Calculated properties

At the DFT-HSE06 level, rhombohedral Sb5Ga2P6As (R3m, #160) (remark: doubtful: it includes the strain energy of another functional's geometry) shows an E_f of 0.09 eV per atom.
At the GW (G₀W₀@HSE06) level, orthorhombic Cd3HgTe4 (Pmm2, #25) shows a calculated bandgap energy of 1.17 eV. Measurements on Cd0.75Hg0.25Te (alloy, F-43m) find an optical gap of 1.15 eV (film, electrodeposited as x = 0.72, annealed at 300 C with Hg loss, optical absorption).